Simulation summary

1. LaCe2YO6 [P3m1]: r2SCAN E<sub>form</sub> -3.67 eV atom⁻¹
2. Sr<sub>3</sub>WP<sub>4</sub> [Pbca, no. 61]: r2SCAN density 4.29 g/cc, energy relative to the most stable decomposition products 32 meV/atom, crystal binding energy relative to isolated atoms 4.37 eV atom⁻¹
3. Cs<sub>8</sub>CrO<sub>5</sub>(N<sub>3</sub>)<sub>3</sub>F [P1, no. 1]: HSE06 theoretical minimum direct band gap 1.88 eV, theoretical band-gap energy (incl. SOC) 1.82 eV
4. Zn<sub>3</sub>InN<sub>3</sub> [P4<sub>2</sub>/nmc, no. 137], without spin polarization: r2SCAN E<sub>form</sub> 0.14 eV atom⁻¹
5. InWO<sub>4</sub> [P-1, no. 2], without spin polarization: r2SCAN density 8.45 g/cc, crystal binding energy relative to isolated atoms 5.59 eV atom⁻¹, Fermi-level density of states 0.492 per eV per atom
6. Ti<sub>2</sub>Co<sub>2</sub>NiCuIn<sub>2</sub> [P-4m2, no. 115]: PBEsol incompressibility 161 GPa
7. MnCoIrSi [F-43m, no. 216]: r2SCAN volume 12.4 A^3/atom
8. spherocobaltite (CoCO<sub>3</sub>): r2SCAN incompressibility 136 GPa; vs expt.: bulk modulus 125 GPa